First-principles data

## V_O + N near the interface of a-HfO2 on a-InGa3Zn2O8, z = 0.1 Å into amorphous HfO2, with z = 0 at interface 2
HSE results
remark: one site in one model; a metastable level; the glass itself may hold the carrier; includes a wider rearrangement of the stack; its depth differs with its charge; this method missed its lab check
Fermi level above the amorphous InGa3Zn2O8 VBM at which charge states +4 and +3 have equal formation energy: 2.13 eV

## oxygen vacancy (V_O) close to the interface between amorphous Al2O3 and amorphous InGa3Zn2O8, d = 3.1 Å from interface 2 into a-Al2O3, local coordination 3 × Al
r²SCAN results
remark: one site in one model; one charge is only metastable; the same calculation in HSE06 missed its lab check
Fermi level above the amorphous InGa3Zn2O8 VBM at which charge states +1 and 0 have equal formation energy: 2.74 eV